DFT results

AuSbSe (Cm, No. 8); r2SCAN+rVV10; elastic constant C44 48.9 GPa; elastic constant C55 25.2 GPa; elastic constant C66 16.7 GPa; elastic constant C15 10.2 GPa; elastic constant C25 -18.1 GPa; elastic constant C35 -5.9 GPa
Li2In2GeSe6 (Cc, No. 9); r2SCAN+rVV10; elastic constant C46 -1.4 GPa
Ca3GaN3 (P63/m); r²SCAN; elastic constant C11 165 GPa; elastic constant C12 45.4 GPa; elastic constant C13 51.3 GPa; elastic constant C33 160 GPa; elastic constant C44 55.3 GPa
MgTi3Zn4 (Pmmm, No. 47); r²SCAN; elastic constant C11 117 GPa; elastic constant C12 97.5 GPa; elastic constant C13 95.0 GPa; elastic constant C22 196 GPa; elastic constant C23 11.7 GPa; elastic constant C33 196 GPa
Rh5PtIn6 (Cmmm, No. 65); r²SCAN; elastic constant C44 81.0 GPa; elastic constant C55 81.5 GPa; elastic constant C66 78.9 GPa
Na3U2TiN6 (C2/m, No. 12); r²SCAN; elastic constant C44 32.7 GPa; elastic constant C55 33.0 GPa; elastic constant C66 62.7 GPa; elastic constant C15 14.2 GPa; elastic constant C25 -15.9 GPa; elastic constant C35 -0.9 GPa
C6H8O6 (P21); r2SCAN+rVV10; elastic constant C44 19.9 GPa; elastic constant C55 14.0 GPa; elastic constant C66 10.7 GPa; elastic constant C15 -1.3 GPa; elastic constant C25 0.0 GPa; elastic constant C35 2.7 GPa
CaS2O6 (R3); r2SCAN+rVV10; elastic constant C15 0.9 GPa